Within r2SCAN, of the electrons alone, at long wavelengths, monoclinic Ca(ClO2)2 (C2/m) is found to have a birefringence of 0.294 and a refr. index of 1.657.

Within DFT (r2SCAN), tetragonal ScMgSn2 (P4/mmm) is found to have a mean atomic volume of 22.7 A^3/atom.

tetragonal LaPt2Be2C (I4/mmm) was studied in DFT (PBEsol), where its mean atomic volume equals 14.5 A^3/atom.

Within r2SCAN+rVV10, HfGeTe4 (Cmc21) is found to have a m*_DOS,e of 0.67 m_e, an effective electron mass m_n* in the direction of lowest mass of 0.33 m_e, a heaviest principal electron mass of 0.55 m_e, a CB to CB+1 separation ΔE at the CBM k-point of 0.00 eV, a hole density-of-states effective mass of 0.51 m_e and a minimum eigenvalue of the hole effective-mass tensor of 0.29 m_e.

Within linear response in PBEsol, cubic Li2PtGa (F-43m) is found to have an electron-phonon coupling parameter λ_el-ph of 0.41.

Within hybrid DFT (HSE06), tetragonal NaLiS (P4/nmm) is found to have a mean atomic volume of 17.4 A^3/atom.

Within PBEsol, Reuss's bound at 300 K, cubic PaTiTc2 (Fm-3m) is found to have a PBEsol Reuss bulk modulus K_R at 300 K of 183 GPa.

Within DFT (r2SCAN), tetragonal Ca3CuH8 (P4/mmm) is found to have a D_calc of 2.58 g/cc, a ΔE vs. competing phases of 26 meV/atom, an atomisation energy per atom of 2.88 eV atom⁻¹ and an electronic density of states at the Fermi level N(E_F) of 0.09 per eV per atom.

αII-VO(PO4) was studied in r2SCAN+rVV10, where its formation enthalpy equals -2.46 eV atom⁻¹. In the lab, VO(PO4) (phase not stated) shows a formation enthalpy of -1658.5 kJ/mol (298 K).

Within DFT (r2SCAN), rhombohedral Mo6Mn (R-3) is found to have a formation enthalpy of 0.05 eV atom⁻¹.

Within DFT (r2SCAN), Na5LiO2Se (P4/mmm) is found to have a formation enthalpy of -1.39 eV atom⁻¹.

CdGeO3 ilmenite (R-3) (carriers: electrons) was studied in PBEsol, with HSE06's band energies, where its electron mobility along the highest-mobility axis (full matrix elements) equals 340 cm² V⁻¹ s⁻¹, its μ_e ⊥ c (tetragonal, trigonal or hexagonal) equals 340 cm² V⁻¹ s⁻¹, its electron mobility along [001] (tetragonal) or [0001] (trigonal or hexagonal) equals 260 cm² V⁻¹ s⁻¹, its μ(m*_DOS/m_0)^(3/2) for electrons equals 37 cm² V⁻¹ s⁻¹, its electron momentum scattering time equals 44 fs and its absolute value of the Seebeck coefficient S at n = 10¹⁸ cm⁻³ (n-type, same model) equals 270 μV/K.

triclinic Sn2(BF4)IF2 (P1) was studied in hybrid DFT (HSE06), where its computed band gap E_g equals 3.90 eV.

tetragonal NaBF4 (I4_1/a) was studied in DFT (r2SCAN), where its D_calc equals 2.84 g/cc and its atomisation energy per atom equals 4.96 eV atom⁻¹. When NaBF4 (orthorhombic, Cmcm) is measured, the density is 2.47 g/cm³ (293 K).

Within r2SCAN+rVV10, cubic Ba2RuH6 (Fm-3m) is found to have a largest Brillouin scattering figure of merit n⁷p²/ρv of 158.2 10⁻⁹ m² s/kg, a mean refractive index change per unit pressure of 11.28 10⁻³ per GPa, a max. stress optical coefficient (SOC) of 11.9 per TPa and a maximum M_2 (longitudinal acoustic mode) of 9.49 10⁻¹⁵ s³/kg.

Within Boltzmann equation in r2SCAN, monoclinic Sr2Zn2As3 (C2/m) is found to have a wave-like tunneling fraction of the lattice thermal conductivity at 300 K from the Boltzmann transport equation with r2SCAN of 10 %, an orientation-averaged phonon thermal conductivity at 300 K from r²SCAN Boltzmann transport calculations of 2.18 W m⁻¹ K⁻¹, a ratio of largest to smallest principal lattice thermal conductivity at 300 K from the phonon Boltzmann equation at the r²SCAN level of 1.65, a lowest principal lattice thermal conductivity at 300 K from the phonon Boltzmann equation with r2SCAN force constants of 1.73 W m⁻¹ K⁻¹, a mean relative phonon linewidth at 300 K (BTE, r2SCAN) of 2.2 % and a r2SCAN lattice thermal conductivity at 300 K for a grain size of 50 nm of 1.4 W m⁻¹ K⁻¹.